Computed values

ωB97X-D3(BJ) gives the pre-reactive complex for gas-phase ligand exchange between Sn(CH3)4 and AlCl3 to form Sn(CH3)3Cl and Al(CH3)Cl2 (singlet) a Sn-C distance (bond that the reaction breaks) of 2.19 Å, a Sn-C Mayer bond order (bond that the reaction breaks) of 0.80, a Al-Cl distance (bond that the reaction breaks) of 2.10 Å, a Al-Cl Mayer bond order (bond that the reaction breaks) of 1.17, a Sn-Cl distance (bond that the reaction forms) of 5.27 Å and a Sn-Cl Mayer bond order (bond that the reaction forms) of 0.00.